Calculated properties

amorphous In-Zn-O with In:Zn = 5:1, O atom (neighbours In at 2.09 Å (which has 4 O), In at 2.13 Å (4 O), In at 2.26 Å (6 O), In at 2.34 Å (6 O); 2.61 Å from the defect) at an O vacancy (charge +2; the missing O was bonded to 3 In and 1 Zn; nearest metals Zn at 2.5 Å, In at 2.6 Å, In at 2.7 Å, In at 2.7 Å and In at 3.0 Å) by HSE06 on r2SCAN geometries (remark: such values missed their lab check; a learned potential made the glass) -> ¹⁷O quadrupole coupling C_Q (eQV_zz/h) -2.27 MHz, quadrupolar asymmetry 0.37
underdense amorphous InGaZnO₄ of density 4.75 g/cm³, O atom (bonded to 3 In and 1 Ga at 1.97 to 2.31 Å), defect-free, melt-quenched sample 7 by LAK on r2SCAN geometries (remark: such values missed their lab check; a learned potential made the glass) -> ¹⁷O quadrupole coupling C_Q (eQV_zz/h) 2.01 MHz